gas-phase ion-pair formation e⁻ + ZnMe(tBu) → Zn(tBu)⁺ + CH3⁻ + e⁻
functional: PBE0-D3(BJ)//ωB97X-D3(BJ)
remark: not checked against measurements
thermochemical threshold at 0 K: 9.48 eV

gas-phase dissociative ionization e⁻ + GaMe2(dmp) → GaMe2 + dmp⁺ (rearranged) + 2 e⁻, dmp: 3-dimethylaminopropyl
functional: B2GP-PLYP-D3(BJ)//ωB97X-D3(BJ)
remark: not checked against measurements
thermochemical threshold at 0 K: 8.79 eV

gas-phase dissociative ionization e⁻ + Si(CH2SiMe3)(OMe)3 → Si(OMe)3 + CH2SiMe3⁺ (rearranged) + 2 e⁻
functional: B2GP-PLYP-D3(BJ)//ωB97X-D3(BJ)
remark: not checked against measurements
thermochemical threshold at 0 K: 10.62 eV

gas-phase dissociative ionization e⁻ + CoCp(CO)(PH3) → CoCp(CO)⁺ + PH3 + 2 e⁻
functional: B2GP-PLYP-D3(BJ)//ωB97X-D3(BJ)
remark: not checked against measurements; the double hybrid and the other functionals disagree; a ground state's spin is unsure
thermochemical threshold at 0 K: 9.82 eV

ionizing collision of an electron with a free RuHF₃ molecule producing RuF₃ + H⁺ + 2e
functional: CCSD(T)//ωB97X-D3(BJ)
remark: not checked against measurements; a ground state's spin is unsure
thermochemical threshold at 0 K: 15.92 eV

gas-phase ion-pair formation e⁻ + c-C3F6O → C3F5O⁺ (SMILES FC(F)(F)[C]1OC1(F)F) (rearranged) + F⁻ + e⁻, parent molecule: hexafluoropropylene oxide
functional: ωB97M-V//ωB97X-D3(BJ)
remark: not checked against measurements
thermochemical threshold at 0 K: 10.07 eV

dipolar dissociation (DD) channel e⁻ + VO₂F → O⁻ + [VOF]⁺ + e⁻ (gas phase)
functional: r2SCAN-D4//ωB97X-D3(BJ)
remark: not checked against measurements
thermochemical threshold at 0 K: 13.13 eV

gas-phase dissociative ionization e⁻ + SiH3(iPr-amd) → SiH2(iPr-amd) + H⁺ + 2 e⁻, iPr-amd: N,N'-diisopropylacetamidinato
functional: PBE0-D3(BJ)//ωB97X-D3(BJ)
remark: not checked against measurements
thermochemical threshold at 0 K: 17.17 eV

ionizing electron collision with gas-phase CF₃OCF=CF₂ that yields the CF₂OCFCF₂ cation, a neutral F atom and 2 free electrons, parent molecule: perfluoro(methyl vinyl ether)
functional: CCSD(T)//ωB97X-D3(BJ)
thermochemical threshold at 0 K: 13.53 eV

ionizing collision of an electron with a free SnH₃I molecule producing SnH₂I + H⁺ + 2e
functional: CCSD(T)//ωB97X-D3(BJ)
remark: not checked against measurements
thermochemical threshold at 0 K: 16.71 eV

reaction XeF(g) + e⁻ → Xe⁺(g) + F⁻(g) + e⁻
functional: B2GP-PLYP-D3(BJ)//ωB97X-D3(BJ)
remark: not checked against measurements
thermochemical threshold at 0 K: 8.71 eV

the gas-phase ion-pair formation e⁻ + BMe2(NHMe) → BMe(NHMe)⁺ + CH3⁻ + e⁻
functional: r2SCAN-D4//ωB97X-D3(BJ)
remark: not checked against measurements
thermochemical threshold at 0 K: 10.17 eV

reaction WOCl₂(g) + e⁻ → WOCl⁺(g) + Cl(g) + 2e⁻
functional: r2SCAN-D4//ωB97X-D3(BJ)
remark: not checked against measurements; a ground state's spin is unsure
thermochemical threshold at 0 K: 13.20 eV

the gas-phase dissociative electron attachment e⁻ + SeCl3 → SeCl2 + Cl⁻
functional: r2SCAN-D4//ωB97X-D3(BJ)
remark: not checked against measurements
thermochemical threshold at 0 K: -2.09 eV

gas-phase dissociative electron attachment e⁻ + MoO2Cl(NMe2) → MoO2(NMe2)⁻ + Cl
functional: r2SCAN-D4//ωB97X-D3(BJ)
remark: not checked against measurements
thermochemical threshold at 0 K: 3.16 eV

gas-phase dissociative ionization e⁻ + GaMe(AsH3) → GaMe + AsH3⁺ + 2 e⁻
functional: PBE0-D3(BJ)//ωB97X-D3(BJ)
remark: not checked against measurements
thermochemical threshold at 0 K: 9.83 eV

gas-phase DEA reaction ZrS₂ + e⁻ → ZrS⁻ + S
functional: r2SCAN-D4//ωB97X-D3(BJ)
remark: not checked against measurements
thermochemical threshold at 0 K: 3.90 eV

gas-phase dissociative ionization e⁻ + Mo(NtBu)2(OH)2 → Mo(NtBu)2(OH) + OH⁺ + 2 e⁻
functional: B2GP-PLYP-D3(BJ)//ωB97X-D3(BJ)
remark: not checked against measurements
thermochemical threshold at 0 K: 17.50 eV

reaction CoCl₂(C₂H₄)(g) + e⁻ → CoCl(C₂H₄)⁺(g) + Cl(g) + 2e⁻
functional: PBE0-D3(BJ)//ωB97X-D3(BJ)
remark: not checked against measurements
thermochemical threshold at 0 K: 11.14 eV

dissociative electron attachment to gas-phase Si₂HCl₅ forming SiHCl₂⁻ and SiCl₃, parent molecule: pentachlorodisilane
functional: ωB97M-V//ωB97X-D3(BJ)
remark: not checked against measurements
thermochemical threshold at 0 K: 0.89 eV

gas-phase ion-pair formation e⁻ + Mo(NMe2) → Mo⁺ + NMe2⁻ + e⁻
functional: CCSD(T)//ωB97X-D3(BJ)
remark: not checked against measurements
thermochemical threshold at 0 K: 8.81 eV

the gas-phase dissociative ionization e⁻ + InH(OH)2 → InH(OH) + OH⁺ + 2 e⁻
functional: PBE0-D3(BJ)//ωB97X-D3(BJ)
remark: not checked against measurements
thermochemical threshold at 0 K: 16.54 eV

the gas-phase ion-pair formation e⁻ + Pt(C2H4)(CO)3 → Pt(C2H4)(CO)2⁻ + CO⁺ + e⁻
functional: ωB97M-V//ωB97X-D3(BJ)
remark: not checked against measurements
thermochemical threshold at 0 K: 14.05 eV

gas-phase formation of the bare Ga⁺ ion via e⁻ + Ga(CF₃) → Ga⁺ + CF₃ + 2e⁻
functional: CCSD(T)//ωB97X-D3(BJ)
remark: not checked against measurements
thermochemical threshold at 0 K: 8.78 eV